DFT results

monoclinic Ge1 Nb1 Si3 Ti3 in #6, V_Nb⁰ center, 32-atom simulation cell | PBEsol (remark: doubtful: the cell, or its vacuum, may be too small for this result) | electronic density of states near the Fermi level (within about 0.4 eV) 0.557 states/eV per atom
tetragonal Al1 Fe14 Si1 in #123, V_Fe⁰ center (site 5 of 5), 32-atom simulation cell | r2SCAN+rVV10 | electronic density of states near the Fermi level (within about 0.4 eV) 0.610 states/eV per atom | spin polarization near EF -41.03 % | total spin moment per cell 68.66 μ_B | max. atomic spin moment ms 2.934 μ_B
Ru9Ir in P-6m2, Au substituting for Ru (site 3 of 5), 2.78% Au | PBEsol (remark: doubtful: the average over energy may be far from the value at the Fermi level itself, and can even change the other way) | electronic density of states near the Fermi level (within about 0.4 eV) 0.847 states/eV per atom
orthorhombic Co6 Ge3 Mn1 V2 in #71 | PBEsol | electronic density of states near the Fermi level (within about 0.4 eV) 0.801 states/eV per atom | spin polarization near EF 15.90 % | shear modulus (VRH average) 89.04 GPa | Young's modulus E in the Hill approximation 235.7 GPa | maximum zone-centre phonon frequency ω_max of the modelled cell 289.7 1/cm | max. atomic spin moment ms 3.239 μ_B
trigonal Al3 C4 Si2 Ti3 in #164, Al_Si⁰ center, 48-atom simulation cell | v2-sregTM (remark: doubtful: the cells may differ in a second way, such as a distortion that only some of them made, so their differences needn't come from the stated change) | electronic density of states near the Fermi level (within about 0.4 eV) 0.272 states/eV per atom
L21 TiCo2Al, W_Ti center, 1 out of 8 | r2SCAN+rVV10 | electronic density of states near the Fermi level (within about 0.4 eV) 0.329 states/eV per atom | spin polarization near EF 90.96 % | total spin moment per cell 10 μ_B | max. atomic spin moment ms 0.943 μ_B
tetragonal Mg1 Pd2 Y1 in #123, Sn_Mg center, 1 out of 8 | r2SCAN+SOC | electronic density of states near the Fermi level (within about 0.4 eV) 0.406 states/eV per atom
hexagonal P2 Pd1 W1 in #194, S_P center, 1 out of 16 | SG4 | electronic density of states near the Fermi level (within about 0.4 eV) 0.287 states/eV per atom
trigonal Mo2 S7 Te1 Ti2 in #156, Mo_Ti⁰ center (6-fold site), 36-atom simulation cell | r2SCAN+D3(BJ) | electronic density of states near the Fermi level (within about 0.4 eV) 0.312 states/eV per atom | spin polarization near EF 31.15 %
orthorhombic Ir5 Rh3 in #65 | optB88-vdW | electronic density of states near the Fermi level (within about 0.4 eV) 1.116 states/eV per atom
NpIrSn in P-62m, Sb substituting for Sn, 1 in 9 | PBEsol | electronic density of states near the Fermi level (within about 0.4 eV) 2.114 states/eV per atom | spin polarization near EF 84.26 % | total spin moment per cell 30.72 μ_B | max. atomic spin moment ms 3.304 μ_B
tetragonal Ag1 Cr2 S4 in #141, Hg_Ag center, 1 out of 4 | r2SCAN | electronic density of states near the Fermi level (within about 0.4 eV) 0.352 states/eV per atom | spin polarization near EF 64.21 % | total spin moment per cell 21.29 μ_B | max. atomic spin moment ms 2.866 μ_B